1. (101)-oriented α-cristobalite SiO₂ with 4.9 single surface silanol groups per square nanometer, etch step (*O)3Si(CF3) + H2O(g) → (*O)3Si(OH) + CHF3(g) (H2O replacing CF3), cell area 1.63 nm²: r²SCAN+rVV10 (remark: this method missed its lab check on barriers; a higher saddle may lie on the way) reaction barrier measured from the adsorbed initial state 1.57 eV, relative TS energy (separated reactants = 0) 0.99 eV, E(TS) − E(adsorbed products) 2.82 eV
2. adsorbate-free Rh(111), etch step NF3(g) → 2 F (each on 2 Rh) + F (on 3 Rh) + N (on 3 Rh) (NF3 breaking its N-F bond), 0.99 nm² supercell: RPBE//r²SCAN+rVV10 (remark: not checked against measurements; its electronic state is in doubt; r2SCAN+rVV10's magnetism here may be an artefact) reaction barrier with respect to the adsorbed reactant 0.04 eV, transition-state energy vs. reactants at infinite separation 0.33 eV, reverse barrier 5.17 eV, overall activation energy, taken as the largest climb from any state to a later one 0.33 eV
3. amorphous Si₃N₄ surface with 4.3 NH₂ nm⁻² and 4.3 NH nm⁻², reaction CH3O3S* + H* → MeSO3H at a full inhibitor layer of methanesulfonic acid (bound by MeSO3H + NH2* → CH3SO3* + NH3; 3.4 per nm²), surface cell area 1.16 nm²: r²SCAN+rVV10 (remark: this method missed its lab check on layers' densities and losses; a lower path may exist; its edge-sharing tetrahedra may be unusually reactive; one patch of a glass that a learned potential made; the slab has a lower form) ΔE‡ 3.26 eV
4. Si(100) 2×1 with both atoms of every dimer bearing one H, etch step (*O)(*Si)(*SiH)SiF + HF(g) + H2O(g) → (*O)(*Si)SiF2 + *SiH2 + H2O(g) (HF breaking the Si-Si dimer bond, with H2O as the proton's relay; O inserted in one of its back bonds), 1.18 nm² supercell: RPBE//r²SCAN+rVV10 (remark: r2SCAN+rVV10 missed its lab check on barriers) reaction barrier with respect to the adsorbed reactant 1.24 eV, transition-state energy vs. reactants at infinite separation 0.96 eV, reverse reaction barrier with the products still adsorbed 2.21 eV
5. otherwise H-covered Si(001)-2×1, with its top two layers of Ge, reaction B2H6(g) → BH3* + BH3(g) (dissociative adsorption) at the two atoms of one dimer (bare Ge and bare Ge), 2.36 nm² supercell: RPBE//r²SCAN+rVV10 (remark: r2SCAN+rVV10 missed its lab check on barriers; a lower path may exist; the products lie above the transition state; the saddle covers only part of the step) activation energy with respect to the adsorbed reactant 0.52 eV, saddle-point energy relative to the separated reactants 0.73 eV, overall energy barrier including desorption (largest rise from any state to a later one) 1.06 eV
6. aminated monoclinic HfO₂(001) with 3.8 nm⁻² of bridging NH₂ and 3.8 nm⁻² of bridging OH, etch step *Hf + *OH + HF(g) + NH3(g) → *Hf-F + H2O(g) + NH3(g) (HF turning OH into H2O, with NH3 as the proton's relay), 1.06 nm² supercell: r²SCAN+rVV10 (remark: not checked against measurements; the barrier may be largely the molecule's release from another site; the surface is metastable, as it has a lower form) reaction barrier with respect to the adsorbed reactant 0.51 eV, transition-state energy vs. reactants at infinite separation -1.33 eV